When mode I cleavage on (10$\bar{1}$0) in LiNbO$_{3}$ (space group R3c, #161) (LiNbO3-type structure, a corrugated cut whose sides interlock by 0.24 Å, with O outermost on one side and Li and O on the other) is calculated with r2SCAN+rVV10 on r2SCAN geometries (remark: not checked against measurements; a lower magnetic state may have been missed; may depend on the slab's thickness), the rigid work of separation (both faces together, unrelaxed) is 5.92 J/m².
We ran LC-ωPBE-D3(BJ)/SMD//B3LYP-D4 on the splitting of Si(OSiH$_{3}$)(OH)$_{2}$-OH (model cluster for SiO$_{2}$) at its Si–O bond by aqueous HF with two etchant molecules taking part (3 further explicit waters, etchant at 1 mol/L, its parts already together, associative path) (remark: this method missed its lab check) and found that its Gibbs energy of the reactant complex relative to the separated reactants (25 °C) is 25.7 kJ/mol, its Gibbs energy of the first transition state relative to the separated reactants (Si-F forms and H transfer, 25 °C) is 62.3 kJ/mol, its Gibbs energy of the first intermediate relative to the separated reactants (adduct, 25 °C) is 42.8 kJ/mol, its Gibbs energy of the second transition state relative to the separated reactants (3 H transfers, 25 °C) is 45.6 kJ/mol, its Gibbs energy of the second intermediate relative to the separated reactants (adduct, 25 °C) is 22.5 kJ/mol and its Gibbs energy of the third intermediate relative to the separated reactants (adduct, 25 °C) is 28.8 kJ/mol.
We ran rev-vdW-DF2//r2SCAN+rVV10 on the removal of one surface atom as GeCl2(g) on Ge(100)-(2×1), with one OH and one H on each dimer, and every OH on the same side of the row, after replacing 2.3 OH per nm² by Cl (1.28 nm² cell) (remark: not checked against measurements; an upper bound) and found that its removal energy (at the easiest site found, with any ligands taken from the surface) is 2.89 eV.
When the reaction NiCp(NO)* → Ni(cyclo[CCHCHCHCH])(NO)* + H* on Ni-terminated δ-Ni2Si(100) (axes b < a < c) precovered with 13.4 Si per nm² (1.05 nm² cell) is calculated with harmonic transition-state theory on RPBE//rev-vdW-DF2 (remark: an adsorbed state may be short-lived; the surface itself rearranges; may be too fast, as any rise to the separated fragments isn't counted), the log10 of the forward rate constant in s⁻¹ (200 °C) is -5.8, the log10 of the forward rate constant in s⁻¹ (300 °C) is -2.6 and the log10 of the forward rate constant in s⁻¹ (400 °C) is -0.4.
When the ligand-exchange pathway from Ta(CH$_{3}$)$_{3}$Cl$_{2}$ + Ga(CH$_{3}$)$_{3}$ to Ta(CH$_{3}$)$_{4}$Cl + Ga(CH$_{3}$)$_{2}$Cl in the gas phase is calculated with transition-state theory with Eckart tunneling on ωB97M-V//ωB97X-D3(BJ) (remark: not checked against measurements; a lower saddle may exist), the log10 of the reaction probability per collision (100 °C, high-pressure limit) is -7.6, the log10 of the reaction probability per collision (200 °C, high-pressure limit) is -7.2, the log10 of the reaction probability per collision (300 °C, high-pressure limit) is -6.9 and the log10 of the reaction probability per collision (400 °C, high-pressure limit) is -6.7.
When the reaction Ti-O + NH3 → Ti-NH2 + H-O of one molecule with one Ti-O bond in amorphous phase of TiSi$_{2}$O$_{6}$ (at one 2.18 Å bond picked for a low product, with the attacked Ti bonded to 6 O, and the leaving O to 3 Ti at angles of 92° and 98° to the bond, in the product) is calculated with r2SCAN+rVV10 (remark: a learned potential made the glass; other bonds change too), the distance from the attacked Ti to the leaving O is 3.72 Å, the distance from the attacked Ti to the molecule's N is 2.10 Å, the distance from the molecule's N to the transferred H is 3.72 Å and the distance from the leaving O to the transferred H is 0.97 Å.
We ran PBEsol on r2SCAN geometries on interstitial Na in Ti2CN (space group I41/amd) (an ordered alloy) (remark: not checked against measurements) and found that its solution energy (against bulk Na) is 9.99 eV.
When the reaction Hf* + 4 Cl* + 2 CH3COOH(g) → Hf vacancy + HfCl2(CH3COO)2(g) + 2 HCl(g) at a top Hf atom (originally bonded to 4 O and 3 Cl) on chlorinated monoclinic HfO2(-111), with 9.2 Cl per nm² (1.31 nm² cell) is calculated with RPBE//r2SCAN+rVV10 (remark: r2SCAN+rVV10 missed its lab check on which materials etch; includes the strain of a crowded layer; may include a rearrangement of the surface), the overall reaction energy per atom removed is -2.20 eV.